DFT results

* C10H20CuN2O6 (P2_1/c): r²SCAN+rVV10 local magnetic moment on Cu 0.67 μ_B
* Hf4Fe5Al (P4/mmm): r2SCAN local magnetic moment on Al -0.09 μ_B
* Eu(OH)Cl (P6_3mc): r2SCAN local magnetic moment on Eu 6.73 μ_B
* RbCeIn2Br6 (R3): r²SCAN+U local magnetic moment on Ce 1.01 μ_B
* Na2TlNpBr6 (R3): r²SCAN+rVV10 local magnetic moment on Np 3.76 μ_B
* KPu2O7 (Cmmm): r2SCAN local magnetic moment on Pu 1.43 μ_B
* NiPt(NH3)4(C2O4)2·4H2O (I222): r²SCAN+U+rVV10 local magnetic moment on Ni 1.72 μ_B
* Fe8Ni (I4/mmm): r2SCAN local magnetic moment on Ni 1.06 μ_B